Simulation summary

Si vacancy with 2 N in place of 2 C beside it near the interface of SiO2 on the polar faces of 4H-SiC, 3.2 Å into the 4H-SiC from interface 1, the Si face, (0001), of 4H-SiC against SiO2; HISS (remark: one site in one model; the same calculation in HSE06 missed its lab check); transition level above valence band of 4H-SiC (-1/-2): 2.65 eV
silicon-rich hydrogenated amorphous silicon nitride (SiN:H) with 13% H (modelled as Si52N56H16), one Ar atom, at one cell's bottleneck, in a ring of 6 Si and 4 N atoms, centred 1.06 Å from the nearest atom of the undisturbed glass, closest contact Ar to H 2.13 Å; rev-vdW-DF2 on r²SCAN+rVV10 geometries (remark: not checked against measurements; the glass is a bond-switching model); barrier to permeation (highest point of the easiest path through the glass, relative to the free gas): 5.31 eV; barrier to diffusion (highest point of the easiest path through the glass, relative to the lowest site): 4.90 eV
amorphous InGaZnO_x (In/Ga/Zn molar ratio 2/1/2), In atom (neighbours O at 2.06, 2.11, 2.19, 2.26, 2.29 and 2.49 Å; nearest metal Ga at 2.86 Å; 5.68 Å from the defect) at an O vacancy holding one H (charge 0; as H on metal; the missing O was bonded to 2 In and 1 Zn; nearest metals Zn at 1.8 Å, In at 2.2 Å, In at 2.3 Å, Zn at 2.9 Å and Ga at 3.5 Å); LAK on r²SCAN geometries (remark: not checked against measurements; a learned potential made the glass; it may ionize in a larger cell; the isotropic part lacks core polarization; this form is never the stable one in HSE06); isotropic ¹¹⁵In hyperfine coupling: 175 MHz; principal ¹¹⁵In hyperfine value (smallest in size): 168 MHz; principal ¹¹⁵In hyperfine value (middle in size): 169 MHz; principal ¹¹⁵In hyperfine value (largest in size): 186 MHz
Co(0001) (clean surface), C atom (in CO; bonded to O, and to 3 Co of the surface) of reacted COS (split into CO (on Co) and S (on Co)), coverage 1.19 per nm²; RPBE ΔSCF on r²SCAN+rVV10 geometries (remark: its lab check passed, but had no case like this; other products may be lower); core-level C 1s binding energy (from the Fermi level, calibrated to one measured line): 285.13 eV
NH2/NH-terminated β-Si3N4(0001) (6.0 NH2 nm⁻², 6.0 NH nm⁻²), band of the N-H stretch of weakly hydrogen-bonded NH2 bonded to Hf and Si (the lower in wavenumber of 2 such; one mode per cell) at the reacting site after the step N-H* + HfI4 → N-HfI3* + HI, 1.5 nm² cell; PBEsol (remark: such values missed their lab check in r2SCAN+rVV10; the product may have lower forms); harmonic wavenumber: 3146 cm-1
o-HfO2 (Pca21, orthorhombic), interstitial hydrogen neighboring a carbon substitutional on oxygen, charge +3, at a 3-fold site of O, C1 symmetry, local vibrational mode: the 4th highest of 5, mainly a stretch of O-C; r2SCAN (remark: its lab check passed, but had no case like this); harmonic wavenumber: 966 cm-1; harmonic wavenumber (¹³C in place of ¹²C at the defect's C): 943 cm-1; harmonic wavenumber (¹⁸O in place of ¹⁶O at an O 1.44 Å from the defect's C): 951 cm-1
the reaction Si2H6* → 2 SiH3* on Rh(211) precovered with 1.7 hfac per nm², 1.78 nm² cell, hfac: hexafluoroacetylacetonate; harmonic transition-state theory on optB88-vdW//rev-vdW-DF2 (remark: the same calculation in rev-vdW-DF2 missed its lab check on clean surfaces' barriers; an adsorbed state may be short-lived; the layer has a lower arrangement that the search missed; the layer rearranges into a higher form than its reference, and a lower one may exist; the search may have missed a lower arrangement of the layer; the path may rise further; only an estimate, as no saddle converged); log10 of the backward rate constant in s⁻¹ (300 °C, per site at unit coverages): -26.4
alpha-Al2O3 (R-3c), Ga on Al's site next to a vacancy of O, net spin 0 μB at charge +2 and 1 μB at charge +1, in a metastable form at charge +1; HSE06 (remark: one charge is never the lowest (negative U)); transition level above valence band (+2/+1): 3.48 eV; transition level below conduction band (+2/+1): 4.64 eV
the aqueous cleavage of the W-O bond of WO2(OH)-OWO2OH (a cluster model of WO3) by acid hydrolysis with H3O⁺, 3 further explicit waters, etchant at 1 mol/L, hydrolysis; ωB97M-V/SMD//B3LYP-D4 (remark: this method missed its lab check; includes the metal's uptake of water; the metal may hold too few waters; forms with a further bridge, which can be much lower, were left out); electronic energy of the reactant complex relative to the separated reactants: -106.3 kJ/mol; electronic energy of the transition state relative to the separated reactants (W-O breaks): -58.5 kJ/mol; electronic energy of the product complex relative to the separated reactants: -67.6 kJ/mol
Nb_Ni defect at a site 3.4 Å under the (100) surface of ferromagnetically ordered Ni; r²SCAN+rVV10 on rescaled rev-vdW-DF2 geometries (remark: the same calculation in rev-vdW-DF2 missed its lab check on pure metals); substitution energy (Nb taken from solid Nb, Ni returned to ferromagnetic solid Ni): -0.28 eV; segregation energy (from the like site 5.2 Å deep, negative if this site is favored): 0.09 eV
the gas-phase dissociative ionization e⁻ + V(NtBu)I3 → V(NtBu)I2⁺ + I + 2 e⁻; ωB97M-V//ωB97X-D3(BJ) (remark: not checked against measurements; includes a large, rough spin-orbit shift); thermochemical threshold energy at 0 K: 10.23 eV
unmodified iridium (111), ordered monolayer of the alcohol C4H10O (R-OH → RO* + ½ H2, R = butyl), 3.93 molecules per nm², 1 per cell; rev-vdW-DF2 (remark: this kind of calculation missed its lab check); monolayer thickness (from the uncoated surface's top atom to the molecules', not counting H): 4.9 Å